DFT results

Crystal	Symmetry	Functional	Shear elastic modulus [GPa]	Young's modulus [GPa]	Poisson's ratio	Crystal density [g/cm^3]	Hydrostatic bulk modulus [GPa]	A^U
MgAu₃Zn₂	P4/mmm	DFT (r2SCAN)	28.9	80.0	0.39	12.7	117	4.1
Y₃Pt₈Ag	R3m	DFT (r2SCAN)	70.4	186	0.32	14.6	174	0.28
ScMgHf₂	P4mm	DFT (r2SCAN)	41.6	104	0.25	7.73	70.0	2.5
K₂UGeO₆	P4₂/m	DFT (r2SCAN)	29.7	77.2	0.30	4.96	63.1	0.38